crystal	space group	functional	result
Sc4In3N7	Immm	DFT-PBEsol	frequency of the lowest Γ-point optical mode (negative values denote imaginary frequencies) 85.55 1/cm; mean high-frequency relative permittivity 9.367; directionally averaged lattice thermal conductivity κ$_L$ at 300 K 10.49 W m⁻¹ K⁻¹; directionally averaged lattice thermal conductivity at 300 K without isotope scattering 10.49 W m⁻¹ K⁻¹; directionally averaged long-wavelength refractive index 3.061
chalcopyrite BeGeN$_2$	-	TM	hole conductivity effective mass (directional harmonic mean) 0.546 m₀
ordered Ga$_{0.2}$In$_{0.8}$As$_{0.6}$P$_{0.4}$	R3m, no. 160	PET-OMat-S (machine-learned potential)	mean atomic volume 27.2 A^3/atom
ordered Sr$_{0.5}$Ca$_{0.5}$Se$_2$	C2, no. 5	OFR2	mean atomic volume 26.6 A^3/atom